Computed values

Q: What does one-shot HSE06 on r2SCAN+rVV10 orbitals and geometries give for a T-phase (P42/nmc) ZrO2 (100) film with 8 layers of metal ions and vacuum on both sides (indexed to lattice parameters 3.6, 3.6 and 5.2 Å, peroxo groups on both faces, from 3 added O per 37 Å² cell on each) (remark: this method missed its lab check; it may have no barrier to the lower form; only metastable; the k-mesh can miss a band edge)?
A: The ionisation energy (from the bulk band edge, mean of both faces) is 7.58 eV.

Q: What does one-shot HSE06 on r2SCAN+rVV10 orbitals and geometries give for a free-standing (001) film of 3 cation layers cut from polar orthorhombic (Pca21) Hf0.5Zr0.5O2 (polar axis c, Hf and Zr in alternate planes, bare) (remark: this method missed its lab check; it may have no barrier to the lower form; only metastable; the k-mesh can miss a band edge)?
A: The ionisation energy (from the bulk band edge, polarization's positive face) is 7.07 eV and the ionisation energy (from the bulk band edge, polarization's negative face) is 9.45 eV.

Task: estimate the one-shot HSE06 on r2SCAN+rVV10 orbitals and geometries result for a Pca2_1 HfO2 (011) slab in vacuum (8 cation layers) (polar axis ∥ c, double-sided H2O adsorption at 2 per 37 Å² per face) (remark: this method missed its lab check; sensitive to the arrangement of H; the k-mesh can miss a band edge).
Answer: ionisation energy (from the bulk band edge, polarization's positive face) 5.45 eV and ionisation energy (from the bulk band edge, polarization's negative face) 7.88 eV

Task: estimate the r2SCAN+rVV10 result for a free-standing rutile (P42/mnm) SnO2(100) slab with 5 cation layers (adsorbate-free) (remark: not checked against measurements; the k-mesh can miss a band edge).
Answer: ionisation energy (mean of both faces) 8.41 eV, electron affinity (mean of both faces) 6.29 eV and computed band gap (counting any surface states) 2.12 eV

Q: What does HSE06 on r2SCAN+rVV10 geometries give for a free-standing (001) film of 4 cation layers cut from anatase (I41/amd) TiO2 (bare) (remark: this method missed its lab check; the k-mesh can miss a band edge)?
A: The ionisation energy (from the bulk band edge, mean of both faces) is 7.95 eV.

Task: estimate the r2SCAN+rVV10 result for a free-standing (11-20) film of 10 cation layers cut from wurtzite (P63mc) GaN (bare) (remark: the same calculation in HSE06 missed its lab check; the k-mesh can miss a band edge).
Answer: ionisation energy (from the bulk band edge, mean of both faces) 6.08 eV

Task: estimate the r2SCAN+rVV10 result for a free-standing (001) film of 6 cation layers cut from polar orthorhombic (Pca21) HfO2 (polar axis c, 1×2 cell, with 2 × (OH⁻ added on the positive face and H⁺ added on the negative face), doped with 2 Al for Hf and 1 O vacancy per 52 Å² cell, dopants in the outermost cation layer at the polarization's positive face) (remark: not checked against measurements; includes a lasting rearrangement of the host; sensitive to the arrangement of H; the k-mesh can miss a band edge).
Answer: ionisation energy (polarization's positive face) 6.08 eV, ionisation energy (polarization's negative face) 5.96 eV, electron affinity (polarization's positive face) 1.77 eV, electron affinity (polarization's negative face) 1.64 eV and computed band gap (counting any surface states) 4.31 eV